| crystal | case | theory | remark | Mo Bader charge (ground state) [e] | Bader charge of Mo with the core hole (hole charge included) [e] | initial-state ΔBE(Mo 3d5/2) range across like atoms (max − min) [eV] |
|---|---|---|---|---|---|---|
| pristine Mo(110) | surface Mo atom (bonded to 10 Mo, and to O of the adsorbate; 0.1 Å above the adsorbate-free surface's top heavy atom; one of 3 alike) beside reacted CO2 (split into O (on Mo) and CO (on Mo)), adsorbed at a surface density of 0.89 × 10¹⁴ per cm² | r2SCAN on r2SCAN+rVV10 geometries | other products may be lower | 0.32 | -0.10 | 0.32 |